Calculated properties

Task: estimate the r²SCAN result for monoclinic Zn3Fe2GeS8 (space group Pc).
Answer: largest atomic moment 3.42 μB, magnetisation 0.00 T and lead of parallel spins over the best other order -483 meV per magnetic atom

Q: What does r²SCAN give for triclinic KCN (space group P1)?
A: The volume is 22.1 Å³/atom.

Task: estimate the r²SCAN result for Y2Si (space group Pnma).
Answer: net magnetic moment 0.61 μB/atom

Q: What does r²SCAN give for Nb2Cr4C3 (space group P4/nmm)?
A: The density is 6.80 g/cm³, the energy above competing phases is 77 meV/atom, the cohesive energy is 5.73 eV/atom and the states at Fermi level is 0.31 per eV per atom.